Calculated properties

ZnRh2O4 (space group Fd-3m), (111) surface by r2SCAN => valence band maximum below the vacuum level 4.2 eV
MgBaI4(112) (space group I41/a, #88) by r²SCAN+rVV10 => valence band maximum below the vacuum level 6.5 eV
CsNdSe2 (space group R-3m), (10-14) surface by r²SCAN+rVV10 (remark: 4f levels left out) => valence band maximum below the vacuum level 4.6 eV
CaO(10-10) (space group P63/mmc, #194) by r2SCAN => valence band maximum below the vacuum level 4.4 eV
Ir2AsP3(100) (space group P21, #4) by r²SCAN+rVV10 => valence band maximum below the vacuum level 5.4 eV
BeWN2 (space group Pnnm), (100) surface by r2SCAN => valence band maximum below the vacuum level 3.2 eV
Zr3TeO8(100) (space group P21/c, #14) by r2SCAN => valence band maximum below the vacuum level 6.2 eV
wurtzite MgSe (space group P63mc), (10-10) surface by r2SCAN => valence band maximum below the vacuum level 6.4 eV
ZnCN2(110) (space group I-42d, #122) by r²SCAN+rVV10 => valence band maximum below the vacuum level 6.3 eV
β-NbO5P(001) (space group Pnma, #62) by r2SCAN => valence band maximum below the vacuum level 9.1 eV
SnSiO3(100) (space group P21/c, #14) by r2SCAN => valence band maximum below the vacuum level 6.5 eV
ThSiS4 (space group I-42d), (100) surface by r2SCAN => valence band maximum below the vacuum level 6.5 eV